Within r²SCAN+U and HSE06, Sr6YMn(BO3)6 (space group P-1) is found to have a strongest infrared line wavenumber of 1176 1/cm, a highest infrared intensity among the vibrational modes of 6995 km/mol, an IR intensity summed over all modes of 24648 km/mol and a highest polar longitudinal optical phonon frequency of 1364 1/cm. Within r²SCAN, La3Bi5O12 (space group I-43m) is found to have a strongest infrared line wavenumber of 368 1/cm, a highest infrared intensity among the vibrational modes of 5604 km/mol, an IR intensity summed over all modes of 18440 km/mol and a highest polar longitudinal optical phonon frequency of 631 1/cm. Within r²SCAN+rVV10 and HSE06, EuI2 (space group P21/c) is found to have a strongest infrared line wavenumber of 108 1/cm, a highest infrared intensity among the vibrational modes of 58.1 km/mol, an IR intensity summed over all modes of 204 km/mol and a highest polar longitudinal optical phonon frequency of 136 1/cm. K3Ta(O2)4 (potassium tetraperoxotantalate) (space group I-42m) was studied in r²SCAN, where its strongest infrared line wavenumber equals 425 1/cm, its highest infrared intensity among the vibrational modes equals 608 km/mol, its IR intensity summed over all modes equals 2415 km/mol and its highest polar longitudinal optical phonon frequency equals 887 1/cm.